Computed values

HSE06 run on Ta5W (Cmmm), neutral Ta-on-W antisite, 24-atom cell finished: mean density of states in a window of roughly ±0.4 eV centred on E_F = 0.927 states/eV per atom
optB88-vdW run on orthorhombic Mg4La2PtCu (Amm2, #38) finished: mean density of states in a window of roughly ±0.4 eV centred on E_F = 0.617 states/eV per atom
HSE06 run on rhombohedral MgCu5 (R32, #155), neutral interstitial N atom (N_i), 24-atom cell finished: mean density of states in a window of roughly ±0.4 eV centred on E_F = 0.230 states/eV per atom
r²SCAN run on trigonal Hf3S4Te2 (P3m1, #156), neutral missing Hf atom (V_Hf) (site 1 of 3), 36-atom cell (remark: doubtful: the cell, or its vacuum, may be too small for this result) finished: mean density of states in a window of roughly ±0.4 eV centred on E_F = 0.154 states/eV per atom
PBEsol run on HfTiAl4 (F-43m), Pb substituting for Al, 1 in 32 finished: mean density of states in a window of roughly ±0.4 eV centred on E_F = 0.476 states/eV per atom
r²SCAN run on TiPtNiZn (I-4m2), Ta substituting for Ti, 1 in 8 finished: mean density of states in a window of roughly ±0.4 eV centred on E_F = 0.675 states/eV per atom
PBEsol run on Au3Ag (Cmmm) finished: mean density of states in a window of roughly ±0.4 eV centred on E_F = 0.266 states/eV per atom
LDA run on cubic La2IrPd (Fm-3m, #225) finished: mean density of states in a window of roughly ±0.4 eV centred on E_F = 0.610 states/eV per atom
GAM run on orthorhombic HfWSi (Pnma, #62), Ge dopant on a Si site (Ge_Si), 1 in 8 finished: mean density of states in a window of roughly ±0.4 eV centred on E_F = 0.402 states/eV per atom
r²SCAN run on tetragonal TiNbSn4 (I4/mcm, #140) finished: mean density of states in a window of roughly ±0.4 eV centred on E_F = 0.576 states/eV per atom
LDA run on hexagonal AlB2 (aluminum diboride) (P6/mmm, #191) finished: mean density of states in a window of roughly ±0.4 eV centred on E_F = 0.125 states/eV per atom
MVS run on Pt2CuAl (P4/mmm), Li substituting for Al, 25% Li finished: mean density of states in a window of roughly ±0.4 eV centred on E_F = 0.303 states/eV per atom